Calculated properties

When TaMo₃S₈ (space group #44) ([001] axis strained by +1%, remaining dimensions unchanged) is calculated with vdW-DF, the energy difference ΔE with respect to the unstrained lattice is 1.101 meV/atom and the longitudinal stress in uniaxial tension (+) or compression (−) is 1.752 GPa.
When Na₄AsBr (space group #139) (biaxially strained by -3% in the (001) plane, cell otherwise fixed) is calculated with vdW-DF-C09, the energy difference ΔE with respect to the unstrained lattice is 7.467 meV/atom and the average in-plane normal stress (+ tensile, − compressive) is -1.510 GPa.
When ordered Sn₀.₂₅Si₀.₇₅ (space group #31) (shear strain of +1.8% between the [010] and [100] directions) is calculated with DFT (r2SCAN), the energy difference ΔE with respect to the unstrained lattice is 0.939 meV/atom and the σ_shear is 0.715 GPa.
We ran PET-OMat-S (machine-learned potential) on Li₂Al₂SiGe₃O₁₂ (space group #1) ([100] axis strained by +1.6%, remaining dimensions unchanged) and found that its energy difference ΔE with respect to the unstrained lattice is 1.851 meV/atom and its longitudinal stress in uniaxial tension (+) or compression (−) is 3.345 GPa.
When ReSb4 (space group P-1) (-1% biaxial strain in the (100) plane) is calculated with PET-OMat-S (machine-learned potential), the energy difference ΔE with respect to the unstrained lattice is 2.518 meV/atom and the average in-plane normal stress (+ tensile, − compressive) is -1.477 GPa.
We ran MACE-MPA-0 (machine-learned potential) on Ti₂NbVN₄ (space group #12) ((100) biaxial strain, ε = +0.8%) and found that its energy difference ΔE with respect to the unstrained lattice is 1.321 meV/atom and its average in-plane normal stress (+ tensile, − compressive) is 2.727 GPa.
We ran DFT (r2SCAN) on TaNbWC₃ (space group #156) ([0001] axis strained uniaxially by -1.5%) and found that its energy difference ΔE with respect to the unstrained lattice is 3.191 meV/atom and its longitudinal stress in uniaxial tension (+) or compression (−) is -6.494 GPa.
When W₂MoO₉ (space group #65) ([001] axis strained uniaxially by +3%) is calculated with DFT (PBE), the energy difference ΔE with respect to the unstrained lattice is 19.92 meV/atom and the longitudinal stress in uniaxial tension (+) or compression (−) is 15.08 GPa.
When hcp copper (space group #194) ((101̄0) biaxial strain, ε = +0.75%) is calculated with SevenNet-l3i5 (machine-learned potential), the energy difference ΔE with respect to the unstrained lattice is 0.789 meV/atom and the average in-plane normal stress (+ tensile, − compressive) is 1.419 GPa.
When Sr₂ZrSnO₆ (space group #87) ((110) biaxial strain, ε = +2%) is calculated with DFT (PBE), the energy difference ΔE with respect to the unstrained lattice is 10.25 meV/atom and the average in-plane normal stress (+ tensile, − compressive) is 5.598 GPa.
When CdZnSeTe (space group #156) ((101̄0) biaxial strain, ε = -1.5%) is calculated with PBEsol+D3(BJ) (remark: doubtful: it includes the strain energy of another functional's geometry), the energy difference ΔE with respect to the unstrained lattice is -8.302 meV/atom.
We ran DFT (LDA) on K₄CdP₂ (space group #166) ([0001] axis strained uniaxially by +2%) and found that its energy difference ΔE with respect to the unstrained lattice is 1.697 meV/atom and its longitudinal stress in uniaxial tension (+) or compression (−) is 0.851 GPa.
When WMoS₂Se₂ (space group #156) ((0001) biaxial strain, ε = -0.75%) is calculated with vdW-DF-C09 (remark: doubtful: it includes the strain energy of another functional's geometry), the energy difference ΔE with respect to the unstrained lattice is 3.957 meV/atom.
We ran PET-OMat-S (machine-learned potential) on Zr3NbC4 (space group R-3m) (+2% biaxial strain in the (0001) plane) and found that its energy difference ΔE with respect to the unstrained lattice is 14.41 meV/atom and its average in-plane normal stress (+ tensile, − compressive) is 8.929 GPa.
We ran SevenNet-0 (machine-learned potential) on RuCo₂Cu (space group #12) ([010] axis strained uniaxially by +2.4%) (remark: not the ground state) and found that its energy difference ΔE with respect to the unstrained lattice is 2.440 meV/atom and its longitudinal stress in uniaxial tension (+) or compression (−) is 2.668 GPa.
We ran PET-OMAD-S (machine-learned potential) on ScAg₂Mg (space group #225) ((110) biaxial strain, ε = -2.4%) and found that its energy difference ΔE with respect to the unstrained lattice is 10.21 meV/atom and its average in-plane normal stress (+ tensile, − compressive) is -3.961 GPa.